DFT results

ordered MgSn$_{0.25}$Ge$_{0.25}$Si$_{0.5}$N$_2$ in P1, No. 1
functional: DFT-PBE
calculated E$_g$ (direct): 2.781 eV

Mo2 Re1 S8 Ta1 in Pmm2, No. 25
functional: HSE06@PBE
calculated E$_g$ (direct): 1.903 eV

Pt3 Se8 Ta2 in Pbam, No. 55, -1% isotropic strain within the (001) plane
functional: DFT-PBEsol
calculated E$_g$ (direct): 0.568 eV

ordered In$_{0.75}$Al$_{0.25}$P$_{0.75}$As$_{0.25}$ in Pm, No. 6
functional: SCAN
calculated E$_g$ (direct): 1.148 eV